## the reaction Al(CH3)2ClF* → Al(CH3)2F* + Cl* on Al-terminated RuAl(100)
r2SCAN+rVV10//rev-vdW-DF2 results
remark: this method puts whole depositions too far uphill
ΔE of reaction with adsorbates at infinite separation: -0.07 eV